Computed values

crystal  symmetry  system  theory  remark  result
4H-SiC  P63mc  Bi on Si's site next to a vacancy of Si, in the lowest form on its migration path  DFT (PBEsol)  a rival form or path lies close; not checked against measurements  relaxation volume at charge +1, Fermi level at the top of the valence band 1.4 Å3; V_rel (q = +1, E_F = CBM) 1.6 Å3
CoSi2  Fm-3m  interstitial Co, in an open site, not as a dumbbell, lowest such form found  r2SCAN meta-GGA  -  defect relaxation volume (96-site supercell) 2.8 Å3; Bader net charge of the cobalt interstitial -0.16 e
β-Si3N4  P63/m  Ta on Si's site, in its lowest form at each charge  r2SCAN meta-GGA  not checked against measurements  relaxation volume at charge +1, Fermi level at the top of the valence band 9.3 Å3; V_rel (q = +1, E_F = CBM) 11.6 Å3; formation energy shift per percent of tensile biaxial (001) strain, q = +1, at E_F = E_V -190 meV/%; strain derivative of the defect formation energy for uniaxial stress along [100] (tensile strain positive), charge state +1, E_F at the VBM, minimum over defect orientations -94 meV/%; maximum strain derivative of the defect formation energy over orientations, uniaxial tension along [100], charge state +1, Fermi level at the VBM -27 meV/%
B2 AlNi  Pm-3m  Ni monovacancy (V_Ni)  r2SCAN meta-GGA  not checked against measurements  defect relaxation volume -3.0 Å3; biaxial strain coefficient of the formation energy, (001) plane, tensile strain positive 24 meV/%; ∂E_form/∂ε for [100] uniaxial loading with free lateral relaxation, tensile strain positive 7 meV/%